Hf3TeS (P4/nmm) / r2SCAN+D4 / volume: 21.7 Å³/atom
Na3Be2ZnP3 (Cmcm) / r2SCAN meta-GGA / magnetic moment: 0.00 μB per atom
Cu12Al13SiO27F (Pm) / r2SCAN+U+rVV10 / volume: 9.8 Å³/atom
Pt6TlGa5 (P-62m) / r2SCAN meta-GGA / magnetic moment: 0.00 μB per atom
Rh2HfSn (I4/mmm) / r2SCAN meta-GGA / E_f: -0.84 eV atom⁻¹
MnTi3N4 (Pm-3m) / r2SCAN meta-GGA / maximum atomic magnetic moment μ_max: 3.35 μ_B / Js: 0.55 T / abs(P(EF)): 7 % / energetic preference for ferromagnetism over the lowest-lying alternative ordering: 55 meV per magnetic atom
Zr8Ti4In4C6Bi3As (P-3m1) / DFT (PBEsol) / volume: 18.1 Å³/atom
alpha-ThSi2-type LaSi2 / r2SCAN meta-GGA / volumetric mass density: 4.94 g cm⁻³ / formation energy ΔEcp relative to the most competing phases: -13 meV/atom / energy of cohesion: 5.13 eV atom⁻¹ / density of states at the Fermi level: 0.45 per eV per atom [measured: density 5.1 g/cm³]
CaPd3N (Pm-3m) / r2SCAN meta-GGA / E_f: -0.26 eV atom⁻¹
LaPt4Hg (F-43m), slab: large / RPBE (remark: +0.88 eV and +0.32 eV on other faces) / E_ads(O) from RPBE: 0.77 eV
GaHfTe (P4/nmm) / r2SCAN meta-GGA / computed energy band gap: 0.00 eV
La2Bi4O8Te (P4/mmm), (001) surface / r2SCAN+rVV10 / ionization potential (IP): 5.14 eV
AgTaTeO6 (P312), (0001) surface / r2SCAN meta-GGA / ionization potential (IP): 6.02 eV
ZrGe7O16 (Immm), (1 1 0) surface / r2SCAN meta-GGA / surface energy γ: 1.03 J/m^2
CoSiTe (P2_1/c) / r2SCAN+rVV10 / volumetric mass density: 7.05 g cm⁻³ / formation energy ΔEcp relative to the most competing phases: 158 meV/atom / energy of cohesion: 4.28 eV atom⁻¹
Cs2WNBr5 (I4mm) / HSE06 hybrid DFT / computed energy band gap: 2.06 eV
ScZr3N3 (Pm-3m) / r2SCAN meta-GGA (remark: the magnetic order is undecided) / magnetic moment: 0.09 μB per atom
Sn4SF6 (R3) / r2SCAN+rVV10 / E_f: -2.04 eV atom⁻¹
Sc4Zr2Cu8Be12Zn3 (C2/m) / r2SCAN meta-GGA / mean energy for a set of vacant lattice sites: 1.68 eV
AgIn3As2Te2 (P-4m2) / HSE06 hybrid DFT / computed lowest direct bandgap: 0.42 eV / computed SOC-corrected band gap: 0.25 eV
La2Po2O7 (Fd-3m) / r2SCAN meta-GGA / volumetric mass density: 7.64 g cm⁻³ / formation energy ΔEcp relative to the most competing phases: -31 meV/atom / energy of cohesion: 5.21 eV atom⁻¹
La2Ni3 (Cmce), (1 3 1) surface, non-spin-polarized / r2SCAN meta-GGA / surface energy γ: 0.96 J/m^2
Hf3Sn2S8 (Pbam) / HSE06 hybrid DFT / computed lowest direct bandgap: 1.46 eV
LuSc2WRu4 (Fd-3m), species: O2 / r2SCAN meta-GGA / exothermicity of the O2 uptake reaction: 11.73 eV per molecule / first-step gravimetric O2 capacity: 0.9 %